{"formula": "Ba₂Zn₂GePb", "sg": "Amm2, #38", "xc": "r2SCAN+rVV10", "density of states within about 0.4 eV of the Fermi level [states/eV per atom]": 0.319}
{"formula": "FeNiPd₇", "sg": "Fmm2, #42", "xc": "HSE", "density of states within about 0.4 eV of the Fermi level [states/eV per atom]": 0.379, "spin polarisation near the Fermi level [%]": -43.37, "largest spin moment on one atom [μB]": 3.829, "energy of mixing from Fe2Pd7 and Ni2Pd7 in the Fmmm structure [meV/atom]": -6.973}
{"formula": "Ti₂CoAl₂", "sg": "P1̄, #2", "xc": "optB86b-vdW", "density of states within about 0.4 eV of the Fermi level [states/eV per atom]": 0.951}
{"formula": "Ti₃Zn₂CuGa₆", "sg": "C2/m, #12", "xc": "SOGGA11", "density of states within about 0.4 eV of the Fermi level [states/eV per atom]": 0.366, "energy of mixing from TiZnGa2 and TiCuGa2 in the P4/mmm structure [meV/atom]": -8.851}
{"formula": "Ti₆Nb₂VZn₃", "sg": "Cmmm, #65", "case": "(001) in-plane biaxial strain of -1.2%", "xc": "HSE", "density of states within about 0.4 eV of the Fermi level [states/eV per atom]": 0.925, "energy relative to the unstrained cell [meV/atom]": 2.012, "mean in-plane stress, positive in tension [GPa]": -1.710}
{"formula": "CoIr5Ni3", "sg": "P31m", "xc": "PBEsol+SOC", "density of states within about 0.4 eV of the Fermi level [states/eV per atom]": 1.430, "largest spin moment on one atom [μB]": 1.005, "largest orbital moment on one atom, in size [μB]": 0.035}
{"formula": "TaNb₂Cu₆In₃", "sg": "Cmmm, #65", "xc": "HISS", "density of states within about 0.4 eV of the Fermi level [states/eV per atom]": 0.332}
{"formula": "YLuZnIn", "sg": "I4̄m2, #119", "xc": "DFT-LDA", "density of states within about 0.4 eV of the Fermi level [states/eV per atom]": 0.667}
{"formula": "MoWReS₅Te", "sg": "Cm, #8", "xc": "LAK", "density of states within about 0.4 eV of the Fermi level [states/eV per atom]": 0.302}
{"formula": "VZn₂Al", "sg": "C2/m, #12", "xc": "r²SCAN", "density of states within about 0.4 eV of the Fermi level [states/eV per atom]": 0.336, "highest zone-centre vibration of the computed cell [cm⁻¹]": 353.3}
{"formula": "Sc3HfZr2P6", "sg": "C2/m", "xc": "r²SCAN", "density of states within about 0.4 eV of the Fermi level [states/eV per atom]": 0.348, "highest zone-centre vibration of the computed cell [cm⁻¹]": 360.0, "energy of mixing from ScHfP2 and ScZrP2 in the R-3m structure [meV/atom]": -0.25}
{"formula": "In₆N₂P₂SbAs", "sg": "P1, #1", "xc": "optB86b-vdW", "density of states within about 0.4 eV of the Fermi level [states/eV per atom]": 0.086}